Computed values

r2SCAN+rVV10 predicts that the etch step (*O)2SiF2 + ClF3(g) → (*O)SiF3 + *OClF2 (ClF3 breaking the Si-O back bond; once the site has reacted with 1 HF) on α-cristobalite SiO2(101) slab terminated with F at an areal density of 4.9 nm⁻² (periodic slab with a lateral area of 1.63 nm²) has a calculated gap of the thin slab with its surface states (before the step) of 6.99 eV. LAK on r2SCAN geometries gives an O atom (bonded to 2 In and 1 Ga; 2.93 Å from the defect) at an O vacancy holding one H (charge -1; as H on metal; the missing O was bonded to 2 In and 1 Zn; nearest metals Zn at 1.7 Å, In at 1.7 Å, In at 2.3 Å, Zn at 3.2 Å and In at 3.3 Å) in low-density a-InGaZnO4 (ρ = 5.53 g/cm³) (remark: such values missed their lab check; a learned potential made the glass; metals trap two of the electrons, and in HSE06 such forms are almost never as stable as charge +1) a quadrupole coupling C_Q of ¹⁷O of 3.93 MHz.